Simulation summary

the protonolysis reaction TiF₄ + CH₃CH(CH₃)OH → Ti(CH₃CH(CH₃)O)F₃ + HF in the gas phase was studied in ωB97M-V//ωB97X-D3(BJ) (remark: this method missed its lab check on activation energies; the saddle lies below the separated products), where its ΔH‡(298 K) relative to separated reactants on the singlet surface equals 13.0 kJ mol⁻¹.

An O atom (neighbours Zn at 1.96 Å (which has 4 O), Zn at 2.03 Å (4 O), In at 2.19 Å (6 O), In at 2.23 Å (6 O); 2.58 Å from the defect) at an O vacancy (charge +2; the missing O was bonded to 1 Ga and 2 Zn; nearest metals Zn at 2.2 Å, Ga at 2.5 Å, Zn at 2.8 Å, Ga at 3.1 Å and Ga at 3.5 Å) in InGaZnO₄ in the amorphous state was studied in r²SCAN with half a core hole (remark: such values missed their lab check; a learned potential made the glass), where its shift in the O K-edge absorption threshold with respect to the same atom without the defect equals 0.28 eV and its shift in the center of gravity of the O K-edge absorption relative to the same atom without the defect equals -0.31 eV.

A C atom (in a molecule with no bond to the surface; bonded to 3 H and N; one of 10 alike) of intact adsorbed Ta(NMe2)5 on amorphous SiO2 with 4.1 OH per nm² (coverage 0.69 per nm²) was studied in PBEsol ΔSCF on r²SCAN+rVV10 geometries (remark: not checked against measurements; one small patch, and a learned potential made the glass; the surface is metastable, as it has a lower form; at best metastable, as a reacted form is lower), where its core-level C 1s binding-energy shift (relative to C bonded to 3 H and N in gaseous Ta(NMe2)5) equals -0.08 eV.

Within LAK + Landauer transport, interstitial O at the asymmetric 52.2° grain boundary (3 -4 0)/(2 -11 10) (Σ75) in fcc Rh (site ranked 84 of 164 from the most stable by a learned potential, 0.92 solute atoms per nm²) (remark: the same calculation in r2SCAN missed its lab check on pure metals' clean boundaries) is found to have a change in specific resistance relative to the clean grain boundary of 0.039 fΩ m², an ASR (area-specific resistance) of 0.442 fΩ m², a mean electron reflectivity seen from the (3 4̄ 0) grain of 51.1 %, a mean electron reflectivity seen from the (2 1̄1 10) grain of 50.6 % and a Landauer conductance per unit area of 1.151 ×10¹⁵ S/m².

Within RPBE//rev-vdW-DF2, SiI₃ adsorbate on Ru/Si-terminated RuSi(110) in the CsCl structure (remark: the same calculation in rev-vdW-DF2 missed its lab check) is found to have a formation energy (gas-phase references: HI, SiH₄, H₂) of -2.86 eV.

Within r²SCAN+rVV10//rev-vdW-DF2, the TiH(NH₂)Cl* fragmentation step giving TiHCl* + NH₂* on a TiN(100) slab with an N/Ti mixed termination (remark: this method puts whole depositions too far uphill) is found to have a ΔE of reaction with adsorbates at infinite separation of 1.43 eV.

An O atom (neighbours In at 2.12 Å (which has 6 O), In at 2.16 Å (5 O), In at 2.20 Å (7 O), In at 2.27 Å (6 O)) in amorphous In-Ga-O with In:Ga = 2:1 (pristine, quenched model 2) was studied in r²SCAN ΔSCF (remark: not checked against measurements; a learned potential made the glass), where its O 1s XPS binding energy shift vs. the mean over O atoms in the defect-free film equals -0.68 eV.

Within rev-vdW-DF2, Ru on Mo's site in free-standing monolayer 2H-MoTe2 (remark: such values missed their lab check) is found to have a (2+/+) level relative to the valence band maximum of -0.27 eV, a (2+/+) level's depth below the conduction band minimum of 1.37 eV, a vacuum-referenced (+2/+1) charge transition level of -5.35 eV, a (+/0) level relative to the valence band maximum of 0.29 eV, a (+/0) level's depth below the conduction band minimum of 0.82 eV and a vacuum-referenced (+1/0) charge transition level of -4.79 eV.

Within ωB97M-V//ωB97X-D3(BJ), gaseous Hf(iPr)(OMe)2 (name: isopropyldimethoxohafnium) (remark: not checked against measurements) is found to have an adiabatic electron affinity of 0.38 eV.

An O atom (neighbours In at 2.12 Å (which has 6 O), In at 2.12 Å (5 O), In at 2.19 Å (5 O)) in In₂O₃ in the amorphous state (defect-free, melt-quenched sample 1, broadened by 1 eV, energy scale aligned to the experimental peak of ZnO) was studied in LAK with a full core hole on r²SCAN geometries (remark: not checked against measurements; a learned potential made the glass), where its oxygen K-edge photoabsorption cross section at peak 1 of 3 equals 1.08 Mb, its maximum cross-section σ_max of O K-edge absorption peak 2 of 3 equals 0.71 Mb and its peak absorption cross section σ_peak at the oxygen K edge (3rd peak out of 3) equals 0.39 Mb.

Within r²SCAN+rVV10, isolated Y atom on defective free-standing ML 1H-MoSe₂ (one V_Se, upper Se sublayer) (landing site for approach from below) (remark: this method missed its lab check) is found to have a z (mid-plane of the sheet = 0) of -3.36 Å.

tetragonal (P42/nmc) ZrO2 with Y on 12.5% of the cation sites and compensating vacancies on 3.12% of the O sites, with the dopants filling adjacent cation planes in turn, normal to the polar phase's a axis (fully relaxed Zr₂₈Y₄O₆₂ supercell) was studied in DFT (LDA) (remark: the same calculation in r2SCAN+rVV10 missed its lab check), where its orientationally averaged static dielectric constant, clamped cell equals 30.6, its lowest eigenvalue of the clamped static dielectric tensor equals 28.8, its middle eigenvalue of the static dielectric tensor at fixed strain equals 30.8 and its maximum principal value of the clamped static dielectric tensor (constant strain) equals 32.2.

P replacing Ga in zinc-blende GaAs (F4̄3m) (charge +1, spin 1/2, about C3v symmetry, nucleus: P with 4 As at 2.42 to 2.46 Å, part of the defect, 2.46 Å from the atom with the most spin) was studied in DD-PBE0 on HSE06 geometries (remark: the isotropic part lacks core polarization), where its ³¹P Fermi contact hyperfine constant equals 2639 MHz and its anisotropic part of the ³¹P hyperfine tensor, (A∥ − a_iso)/2 equals 8.82 MHz.

The band of the C-H stretch of CH3 bonded to N (the 3rd highest in wavenumber of 4 such; one mode per cell) at the reacting site after the step N-H* + Hf(NEtMe)4 → N-Hf(NEtMe)3* + HNEtMe on β-Si₃N₄(0001) with 6.0 NH₂/nm² and 6.0 NH/nm² (cell area 1.5 nm²) was studied in r²SCAN+rVV10 (remark: the product may have lower forms), where its mean bond distance of the stretching bonds equals 1.099 Å and its Cartesian interatomic force constant along the bond equals 27.6 eV/Å².

Within B2GP-PLYP-D3(BJ)//ωB97X-D3(BJ), the gas-phase dissociation Mo(cod)(CO) → Mo(cod) + CO (cod: 1,5-cyclooctadiene) (remark: not checked against measurements) is found to have a bond dissociation energy at 0 K of 1.81 eV.

Within DD-PBE0 on HSE06 geometries, a defect pair of the O interstitial and P replacing Si in 4H-SiC (P6₃mc) (4H polytype, charge 0, spin 1/2, on the hexagonal site of Si, about Cs symmetry, nucleus: C with 4 Si at 1.88 to 1.89 Å, 4.43 Å from the atom with the most spin, mean of 2 alike) (remark: this charge is never the stable one) is found to have a ¹³C isotropic hyperfine parameter a_iso of 19.1 MHz, a b(¹³C) (where A∥ = a + 2b) of 0.90 MHz and a spin density integrated over the atom's Voronoi cell of 0.010 electrons.

Within PBEsol + Boltzmann transport with a constant mean free path, WAl4 (Cm) (r2SCAN structure, axes c < a < b) (remark: the same calculation in r2SCAN missed its lab check; the mean Hall coefficient's sign depends on the scattering that is assumed; so anisotropic that a polycrystal's value can lie far from the mean) is found to have a directional mean of the ordinary Hall coefficient for ωcτ ≪ 1 at 295 K (RH < 0 for electrons) of 4.82 ×10⁻¹⁰ m³/C.

Within scalar-relativistic LDA, the isolated neutral B–Au diatomic system (lowest-lying state found, measured from the free-atom dissociation limit) (remark: not checked against measurements) is found to have an energy relative to the separated atoms at R = 0.5 Å of 629.1 eV, an energy relative to the separated atoms at R = 0.6 Å of 358.0 eV, an energy relative to the separated atoms at R = 0.7 Å of 208.6 eV, an energy relative to the separated atoms at R = 0.8 Å of 120.5 eV, an energy relative to the separated atoms at R = 0.9 Å of 69.82 eV and an energy relative to the separated atoms at R = 1 Å of 40.16 eV.

Within ωB97X-D3(BJ), the gas-phase ligand exchange MoCl4 + AlH3 → MoHCl3 + AlH2Cl is found to have a newly formed Mo–H bond distance in product 1 of 1.65 Å, a Mayer's bond order for the new molybdenum-hydrogen bond in the first-listed product of 0.98, a charge on Mo in the first product from Hirshfeld population analysis of 0.57 e, an interatomic distance R(Al-Cl) of the newly created bond in the second product of 2.10 Å, a MBO of the newly formed Al–Cl bond in product 2 of 1.18 and a Hirshfeld charge at the Al center of the second product of 0.52 e.

Within rev-vdW-DF2, tmm adsorbed on Ru(0001) (tmm: trimethylenemethane) is found to have a total net Bader charge summed over the adsorbate atoms of -0.40 e, an adsorption-induced work function shift Δφ for a surface area of 1.02 nm² per adsorbate of -0.58 eV and a highest adsorbate normal-mode frequency (harmonic approximation) of 3047 cm^-1.

Within harmonic transition-state theory on RPBE//rev-vdW-DF2, CH₃OH* → CH₃* + OH* on Si-terminated NiSi₂(111) is found to have a log10 of the forward rate coefficient in s⁻¹ at 200 °C of 6.2, a log10 of the forward rate coefficient in s⁻¹ at 300 °C of 7.6, a log10 of the forward rate coefficient in s⁻¹ at 400 °C of 8.6, a common logarithm of the rate constant of the back reaction in s⁻¹ per site, at 300 °C and unit coverages of -11.6 and a reactive sticking coefficient at 300 °C (log10) of -9.1.

Within r²SCAN+rVV10, a Hf atom (in C7H12HfNO; bonded to O, N and 5 C, and to 2 O of the surface) of the adsorbed product of the step O-Hf(C5H5)(NMe2)2* + H2O → O-Hf(C5H5)(NMe2)(OH)* + HNMe2 (earlier: HfCp(NMe2)3 binds at O-H and loses NMe2 as HNMe2) on hydroxylated monoclinic HfO₂(1̄11) surface (2.3 terminal OH/nm², 2.3 bridging OH/nm²) (surface coverage 0.76 nm⁻²) (remark: the product may have lower forms) is found to have a height above the topmost non-hydrogen atom of the adsorbate-free surface of 0.9 Å.

polar orthorhombic (Pca21) HfO2 with Sc on 3.12% of the cation sites and Nb on 3.12% of the cation sites (stress-free, one quasi-random Hf30ScNbO64 cell, lowest unconstrained path found for polarization reversal in 32 formula units) was studied in r²SCAN+rVV10, where its volume per cation site (TS) equals 32.77 Å^3 and its calculated energy band gap (at the transition state) equals 3.65 eV.

Si replacing N in wurtzite InN (chemical potentials referenced to the elemental phases) was studied in r²SCAN with HSE06 band edges (remark: an unsure finite-size correction; not checked against measurements), where its formation energy for EF in the middle of the band gap equals 0.50 eV and its favoured charge state with the Fermi energy at the middle of the band gap equals 4 e.